Calculated properties

CuGd3O6 (P-1), temperature: 300, grain: 50 by Boltzmann equation in r2SCAN+U -> mean fractional linewidth ⟨Γ/ω⟩ at T = 300 K from the r2SCAN+U phonon Boltzmann equation 2.57 %, relative contribution of phonon coherences to the lattice thermal conductivity at 300 K (BTE, r2SCAN+U) 12.60 %
Pd3MnO6 (P2/m), temperature: 300 by Boltzmann equation in r2SCAN+U -> mean fractional linewidth ⟨Γ/ω⟩ at T = 300 K from the r2SCAN+U phonon Boltzmann equation 0.84 %, relative contribution of phonon coherences to the lattice thermal conductivity at 300 K (BTE, r2SCAN+U) 0.90 %
RuCoSrO5 (P2_1/c), temperature: 300 by Boltzmann equation in r2SCAN+U -> mean fractional linewidth ⟨Γ/ω⟩ at T = 300 K from the r2SCAN+U phonon Boltzmann equation 1.71 %, relative contribution of phonon coherences to the lattice thermal conductivity at 300 K (BTE, r2SCAN+U) 8.02 %
Cu2VO3(AsO4) (Cc), temperature: 300 by Boltzmann equation in r2SCAN+U -> mean fractional linewidth ⟨Γ/ω⟩ at T = 300 K from the r2SCAN+U phonon Boltzmann equation 7.04 %, relative contribution of phonon coherences to the lattice thermal conductivity at 300 K (BTE, r2SCAN+U) 53.01 %
α-Fe2O3 (R-3c), temperature: 300 by Boltzmann equation in r2SCAN+U -> mean fractional linewidth ⟨Γ/ω⟩ at T = 300 K from the r2SCAN+U phonon Boltzmann equation 1.82 %, relative contribution of phonon coherences to the lattice thermal conductivity at 300 K (BTE, r2SCAN+U) 3.24 %
FeIrO4 (P2/c), temperature: 300 by Boltzmann equation in r2SCAN+U -> mean fractional linewidth ⟨Γ/ω⟩ at T = 300 K from the r2SCAN+U phonon Boltzmann equation 1.35 %, relative contribution of phonon coherences to the lattice thermal conductivity at 300 K (BTE, r2SCAN+U) 1.89 %
Mn2CuO4 (P4_332), temperature: 300 by Boltzmann equation in r2SCAN+U -> mean fractional linewidth ⟨Γ/ω⟩ at T = 300 K from the r2SCAN+U phonon Boltzmann equation 2.04 %, relative contribution of phonon coherences to the lattice thermal conductivity at 300 K (BTE, r2SCAN+U) 11.05 %
A-site-ordered perovskite Cr4Cu3LaO12 by Boltzmann equation in r2SCAN+U -> mean fractional linewidth ⟨Γ/ω⟩ at T = 300 K from the r2SCAN+U phonon Boltzmann equation 0.57 %
Co2K6O7 (P2_1/c) by Boltzmann equation in r2SCAN+U -> mean fractional linewidth ⟨Γ/ω⟩ at T = 300 K from the r2SCAN+U phonon Boltzmann equation 9.45 %
TiNiTeO6 (P312), temperature: 300 by Boltzmann equation in r2SCAN+U -> mean fractional linewidth ⟨Γ/ω⟩ at T = 300 K from the r2SCAN+U phonon Boltzmann equation 1.71 %, relative contribution of phonon coherences to the lattice thermal conductivity at 300 K (BTE, r2SCAN+U) 3.35 %
CrMnMg30O32 (P4/mmm) by Boltzmann equation in r2SCAN+U -> mean fractional linewidth ⟨Γ/ω⟩ at T = 300 K from the r2SCAN+U phonon Boltzmann equation 1.14 %
VMnCuO4 (Cmcm) by Boltzmann equation in r2SCAN+U -> mean fractional linewidth ⟨Γ/ω⟩ at T = 300 K from the r2SCAN+U phonon Boltzmann equation 14.1 %